Compound & Symmetry & Theory & Result \\
\hline
InAl$_2$N$_3$ & P3m1 & PBEsol on HSE06 bands + spin-orbit coupling & μ$_h$,ab (300 K) 39.11 cm²/Vs; hole drift mobility μ$_p$ (∥ c, T = 300 K) 0.623 cm²/Vs; mean in-plane hole mobility at 300 K (plane of strain) 39.11 cm²/Vs; 300 K hole mobility in the direction normal to the strained plane 0.623 cm²/Vs \\
InAlP2 & P3m1 & PBEsol on HSE06 bands + spin-orbit coupling & μ$_h$,ab (300 K) 182.2 cm²/Vs; hole drift mobility μ$_p$ (∥ c, T = 300 K) 76.92 cm²/Vs; mean in-plane hole mobility at 300 K (plane of strain) 182.2 cm²/Vs; 300 K hole mobility in the direction normal to the strained plane 76.92 cm²/Vs \\
B2AsSb & R3m & PBEsol on HSE06 bands + spin-orbit coupling & μ$_h$,ab (300 K) 4081 cm²/Vs; hole drift mobility μ$_p$ (∥ c, T = 300 K) 1229 cm²/Vs; μ$_p$ (∥ stress, 300 K) 1229 cm²/Vs; μ$_p$ (⊥ stress, avg., 300 K) 4081 cm²/Vs \\
CuAu-ordered GaAlAs$_2$ & - & PBEsol on HSE06 bands + spin-orbit coupling & μ$_h$,ab (300 K) 224.8 cm²/Vs; hole drift mobility μ$_p$ (∥ c, T = 300 K) 229.7 cm²/Vs; μ$_p$ (∥ stress, 300 K) 229.7 cm²/Vs; μ$_p$ (⊥ stress, avg., 300 K) 224.8 cm²/Vs \\